Computed values

* SrTa2S6 (P-31m): r2SCAN+D3(BJ) (remark: doubtful) electron effective mass 1.24 m_e
* BiCdInCl6 (P312): GGA-PBEsol (remark: doubtful) electron effective mass 0.99 m_e
* GaBNAs (P-6m2): r2SCAN+rVV10 (remark: doubtful: the gap is so narrow that the bands may be inverted) electron effective mass 0.10 m_e
* KCsSe (P4/nmm): GGA-PBEsol electron effective mass 0.27 m_e
* PdScP (F-43m): v2-sregTM electron effective mass 0.72 m_e
* BaZrF6 (Fm-3m): TASK (remark: doubtful) electron effective mass 4.42 m_e
* Zn2Cd2SSe3 (Amm2): DFT-LDA electron effective mass 0.06 m_e
* Be2Zn3S4Se (I-4m2): HSE electron effective mass 0.26 m_e
* Ca3Sr3SiS8 (R-3m): r2SCAN+rVV10 electron effective mass 0.39 m_e
* CdAgLiSiSe3Te (P1): optB86b-vdW electron effective mass 0.15 m_e
* Al2GaAs3 (C222): HSE (remark: doubtful) electron effective mass 0.33 m_e
* GeSn2Se6 (C2/m): r²SCAN (remark: doubtful) electron effective mass 0.36 m_e